Simulation summary

barium iridium trioxide (C2/c, No. 15)
functional: r2SCAN
shortest Ir–O distance: 1.99 angstrom
shortest Ba–O distance: 2.64 angstrom

YFe2Ga (Pmma, No. 51)
functional: r2SCAN
dNN(Fe–Fe): 2.43 angstrom
shortest Fe–Ga distance: 2.54 angstrom
shortest Y–Fe distance: 2.86 angstrom

ThPaV2O8 (I-4)
functional: r²SCAN+U
shortest V–O distance: 1.81 angstrom
shortest Pa–O distance: 2.21 angstrom
shortest Th–O distance: 2.36 angstrom

AgIn2GaSn (P4/nmm, No. 129)
functional: r2SCAN
dNN(Ga–Ga): 2.78 angstrom
shortest Ag–In distance: 2.79 angstrom
shortest Ga–Sn distance: 3.03 angstrom

Sc4Mg3Zn (P4/mmm)
functional: r2SCAN
shortest Sc–Zn distance: 2.91 angstrom
shortest Sc–Mg distance: 3.10 angstrom

PdCu2Ag (Cmmm)
functional: r2SCAN
shortest Cu–Ag distance: 2.64 angstrom
shortest Pd–Cu distance: 2.64 angstrom

Ca2Pt2Ge3 (Cmcm, No. 63)
functional: r2SCAN
dNN(Ge–Ge): 2.43 angstrom
shortest Pt–Ge distance: 2.49 angstrom
shortest Ca–Ge distance: 2.95 angstrom

Ca2Ir2Sn3 (C2/m, No. 12)
functional: r2SCAN
shortest Ir–Sn distance: 2.69 angstrom
shortest Ca–Ir distance: 3.00 angstrom

Sc2PuBr6 (C2/m, No. 12)
functional: r²SCAN+rVV10
shortest Sc–Br distance: 2.69 angstrom
shortest Pu–Br distance: 2.95 angstrom

Hf3Pd2ZnAl3 (P-62m, No. 189)
functional: r2SCAN
shortest Zn–Al distance: 2.55 angstrom
shortest Pd–Al distance: 2.65 angstrom
shortest Hf–Zn distance: 2.81 angstrom

Y8CO4N3 (R-3m)
functional: r2SCAN
shortest Y–C distance: 2.41 angstrom
shortest Y–N distance: 2.41 angstrom
shortest Y–O distance: 2.46 angstrom

Ta4Nb4Rh (I4/mmm, No. 139)
functional: r2SCAN
shortest Ta–Rh distance: 2.80 angstrom
shortest Ta–Nb distance: 2.82 angstrom

Tl4CrBr7 (C2/m, No. 12)
functional: r²SCAN+U+rVV10
shortest Cr–Br distance: 2.52 angstrom
shortest Tl–Br distance: 2.96 angstrom

SrUN2 (R-3m, No. 166)
functional: r2SCAN
shortest U–N distance: 2.38 angstrom
shortest Sr–N distance: 2.75 angstrom

SrCaRh2Ge2 (P4mm, No. 99)
functional: r2SCAN
shortest Rh–Ge distance: 2.49 angstrom
shortest Ca–Rh distance: 3.05 angstrom
shortest Sr–Ge distance: 3.19 angstrom

Ba2MgIn2Bi4 (C2/m)
functional: r²SCAN+rVV10
shortest In–Bi distance: 2.94 angstrom
shortest Mg–Bi distance: 3.21 angstrom
shortest Ba–Bi distance: 3.53 angstrom

Cs2PdSeS (Imm2, No. 44)
functional: r²SCAN+rVV10
shortest Pd–S distance: 2.41 angstrom
shortest Pd–Se distance: 2.49 angstrom
shortest Cs–S distance: 3.50 angstrom

CaBi2(O2)(PO4)2 (Fdd2, No. 43)
functional: r2SCAN
dNN(O–O): 1.45 angstrom
shortest P–O distance: 1.53 angstrom
shortest Bi–O distance: 2.22 angstrom
shortest Ca–O distance: 2.30 angstrom

RbPu3Br8 (Pm-3m)
functional: r²SCAN+rVV10
shortest Pu–Br distance: 3.13 angstrom
shortest Rb–Br distance: 3.28 angstrom

LaY (R-3m, No. 166)
functional: r2SCAN
shortest La–Y distance: 3.64 angstrom

Zr2Fe2GeSiC (Cm)
functional: r2SCAN
shortest Fe–C distance: 1.85 angstrom
shortest Fe–Si distance: 2.31 angstrom
shortest Fe–Ge distance: 2.38 angstrom
shortest Zr–C distance: 2.41 angstrom

Zr2Ti4C3Sb3 (C2/c)
functional: r2SCAN
shortest Ti–C distance: 2.16 angstrom
shortest Zr–C distance: 2.28 angstrom
shortest Ti–Sb distance: 2.93 angstrom

CdMoO2(PO4) (P21/c, No. 14)
functional: r²SCAN+U
shortest P–O distance: 1.51 angstrom
shortest Mo–O distance: 1.70 angstrom
shortest Cd–O distance: 2.25 angstrom

Hf2ZrFe4Si4 (Immm, No. 71)
functional: r2SCAN
shortest Fe–Si distance: 2.35 angstrom
shortest Hf–Si distance: 2.74 angstrom
shortest Zr–Si distance: 2.78 angstrom

La4PSe3 (I4/mmm, No. 139)
functional: r²SCAN+rVV10
shortest La–P distance: 2.93 angstrom
shortest La–Se distance: 3.03 angstrom

Y2CuZn7 (P-4m2, No. 115)
functional: r2SCAN
dNN(Zn–Zn): 2.41 angstrom
shortest Cu–Zn distance: 2.45 angstrom
shortest Y–Zn distance: 3.14 angstrom

SrPt2S4 (P21/m, No. 11)
functional: r2SCAN
dNN(S–S): 2.09 angstrom
shortest Pt–S distance: 2.32 angstrom
shortest Sr–S distance: 3.01 angstrom

Ag8AlSn2 (P-1, No. 2)
functional: r2SCAN
shortest Ag–Al distance: 2.82 angstrom
dNN(Ag–Ag): 2.83 angstrom
shortest Ag–Sn distance: 2.91 angstrom

Na4Sb3AsSe8 (R-3m, No. 166)
functional: r²SCAN+rVV10
shortest As–Se distance: 2.76 angstrom
shortest Sb–Se distance: 2.87 angstrom
shortest Na–Se distance: 2.96 angstrom

BaSr2WO6 (P21/c, No. 14)
functional: r2SCAN
shortest W–O distance: 1.92 angstrom
shortest Sr–O distance: 2.47 angstrom
shortest Ba–O distance: 2.54 angstrom

SrSc2In2 (P4/mbm)
functional: r2SCAN
dNN(Sc–Sc): 3.03 angstrom
shortest Sc–In distance: 3.06 angstrom
dNN(Sr–Sr): 3.26 angstrom

Cs2KAlAs2 (Ibam)
functional: r²SCAN+rVV10
shortest Al–As distance: 2.55 angstrom
shortest K–As distance: 3.25 angstrom
shortest Cs–As distance: 3.54 angstrom